Calculated properties

HfNbN2 (P3m1), Ta substituting for Hf, 1 in 9
functional: RPBE
electronic DOS in a window of about ±0.4 eV centered on the Fermi energy: 0.332 states/eV per atom

SrPd₂PAs (P4mm)
functional: PBEsol
electronic DOS in a window of about ±0.4 eV centered on the Fermi energy: 0.413 states/eV per atom

Ti₃Cr₂N₅ (R-3m), carbon incorporated on the nitrogen sublattice (C_N) (next to 6 Ti), 20% C doping
functional: PBE
remark: not the ground state
electronic DOS in a window of about ±0.4 eV centered on the Fermi energy: 0.434 states/eV per atom
near-EF spin polarization: 22.06 %
cell spin magnetic moment: 4.992 Bohr magnetons
largest local spin magnetic moment μ_spin: 2.181 Bohr magnetons

Ge2Si3C3Sn2 (R3m)
functional: PBEsol
electronic DOS in a window of about ±0.4 eV centered on the Fermi energy: 0.105 states/eV per atom

L12 TaCo₃, zirconium incorporated on the tantalum sublattice (Zr_Ta), sublattice concentration 1/8
functional: r2SCAN
electronic DOS in a window of about ±0.4 eV centered on the Fermi energy: 0.866 states/eV per atom

TiNbSi₄ (Amm2), neutral niobium vacancy defect (Vac_Nb), calculated in a cell of 30 atoms
functional: PBEsol
electronic DOS in a window of about ±0.4 eV centered on the Fermi energy: 0.309 states/eV per atom

Ta₃SiC₄ (P-43m)
functional: PBE
electronic DOS in a window of about ±0.4 eV centered on the Fermi energy: 0.554 states/eV per atom
alloy formation enthalpy from the F-43m parent compounds SiC and TaC: 251.7 meV/atom

PtAgPb (Imma)
functional: WC
electronic DOS in a window of about ±0.4 eV centered on the Fermi energy: 0.572 states/eV per atom

Al₂Au (I4/mcm), neutral aluminum antisite on the gold site (Al_Au), calculated in a cell of 24 atoms
functional: PBE+D3
electronic DOS in a window of about ±0.4 eV centered on the Fermi energy: 0.311 states/eV per atom

Nb3Ga2 (P4/mbm), Sc substituting for Nb (4-fold site), 1 in 18
functional: PBEsol
electronic DOS in a window of about ±0.4 eV centered on the Fermi energy: 0.490 states/eV per atom

ordered Pt₂Ge₀.₅Si₀.₅ (C2/m), neutral platinum antisite on the germanium site (Pt_Ge), calculated in a cell of 24 atoms
functional: PBEsol
electronic DOS in a window of about ±0.4 eV centered on the Fermi energy: 0.402 states/eV per atom

CoPt₂NiSi₄ (Pm), silver incorporated on the platinum sublattice (Ag_Pt) (next to 2 Co, 2 Pt and 6 Si), +0.5% biaxial strain in the (001) plane (indexed on the ordered cell), 12.5% Ag doping
functional: PBE
electronic DOS in a window of about ±0.4 eV centered on the Fermi energy: 0.289 states/eV per atom

Ti₆AlTlN₂ (Fm-3m), neutral aluminum vacancy defect (Vac_Al), calculated in a cell of 40 atoms
functional: optB86b-vdW
remark: doubtful: the average over energy may be far from the value at the Fermi level itself, and can even change the other way
electronic DOS in a window of about ±0.4 eV centered on the Fermi energy: 0.957 states/eV per atom

AuAg₃ (P6₃/mmc), nickel incorporated on the gold sublattice (Ni_Au), sublattice concentration 1/6
functional: PBE
remark: doubtful
electronic DOS in a window of about ±0.4 eV centered on the Fermi energy: 0.298 states/eV per atom

ordered Ta₀.₅Nb₀.₅W (P2/m), neutral tantalum vacancy defect (Vac_Ta), calculated in a cell of 32 atoms
functional: r2SCAN
electronic DOS in a window of about ±0.4 eV centered on the Fermi energy: 0.684 states/eV per atom

Pt₃S₂Se₄ (C2/m), neutral selenium antisite on the sulfur site (Se_S), calculated in a cell of 27 atoms
functional: PBE+D3(BJ)
remark: doubtful
electronic DOS in a window of about ±0.4 eV centered on the Fermi energy: 0.230 states/eV per atom

In₃NAsSb (P3m1), selenium incorporated on the arsenic sublattice (Se_As), sublattice concentration 1/4
functional: PBE
remark: doubtful
electronic DOS in a window of about ±0.4 eV centered on the Fermi energy: 0.209 states/eV per atom

cubic LuH₂, fluorine incorporated on the hydrogen sublattice (F_H), sublattice concentration 1/16
functional: PBEsol
electronic DOS in a window of about ±0.4 eV centered on the Fermi energy: 0.207 states/eV per atom

Cu2TeSe (P3m1), Cl substituting for Se (site 3 of 3), 11.1% Cl
functional: PBEsol
electronic DOS in a window of about ±0.4 eV centered on the Fermi energy: 0.385 states/eV per atom

AlIr (R-3m), neutral interstitial hydrogen (Hᵢ), calculated in a cell of 32 atoms
functional: LAK
electronic DOS in a window of about ±0.4 eV centered on the Fermi energy: 0.456 states/eV per atom

Pt₂SSe₂Te (Pm), arsenic incorporated on the tellurium sublattice (As_Te), 12.5% As doping
functional: r2SCAN
electronic DOS in a window of about ±0.4 eV centered on the Fermi energy: 0.233 states/eV per atom

VTiCN (R3m)
functional: PBEsol
electronic DOS in a window of about ±0.4 eV centered on the Fermi energy: 0.426 states/eV per atom

TaSiC2 (P-4m2)
functional: PBE
electronic DOS in a window of about ±0.4 eV centered on the Fermi energy: 0.511 states/eV per atom

TaW3Se8 (P-6m2)
functional: PBE+D3(BJ)
electronic DOS in a window of about ±0.4 eV centered on the Fermi energy: 0.204 states/eV per atom

TiVSi₄ (P2₁/m), tungsten incorporated on the vanadium sublattice (W_V), sublattice concentration 1/4
functional: LAK
electronic DOS in a window of about ±0.4 eV centered on the Fermi energy: 0.432 states/eV per atom

NbMoS₂Se₂ (P-6m2), arsenic incorporated on the selenium sublattice (As_Se), sublattice concentration 1/8
functional: rev-vdW-DF2
electronic DOS in a window of about ±0.4 eV centered on the Fermi energy: 0.430 states/eV per atom

NbW₃S₄Se₄ (P3m1), phosphorus incorporated on the selenium sublattice (P_Se) (site 2 of 4), 25% P doping
functional: PBE+D3(BJ)
remark: doubtful: the average over energy may be far from the value at the Fermi level itself, and can even change the other way
electronic DOS in a window of about ±0.4 eV centered on the Fermi energy: 0.223 states/eV per atom

Mg2Cd3In3 (P1)
functional: r2SCAN
electronic DOS in a window of about ±0.4 eV centered on the Fermi energy: 0.341 states/eV per atom

Pt₂SSeTe₂ (Pm)
functional: rev-vdW-DF2
electronic DOS in a window of about ±0.4 eV centered on the Fermi energy: 0.340 states/eV per atom

ZrTiMoSi₆ (P2), yttrium incorporated on the zirconium sublattice (Y_Zr), sublattice concentration 1/4
functional: PBEsol
electronic DOS in a window of about ±0.4 eV centered on the Fermi energy: 0.321 states/eV per atom

Fe₂AsCl (P4mm), sulfur incorporated on the chlorine sublattice (S_Cl), 25% S doping
functional: SCAN
electronic DOS in a window of about ±0.4 eV centered on the Fermi energy: 0.520 states/eV per atom
near-EF spin polarization: -1.09 %
cell spin magnetic moment: 18.47 Bohr magnetons
largest local spin magnetic moment μ_spin: 2.631 Bohr magnetons

NbMoS4 (Cm)
functional: r²SCAN+rVV10
remark: doubtful
electronic DOS in a window of about ±0.4 eV centered on the Fermi energy: 0.411 states/eV per atom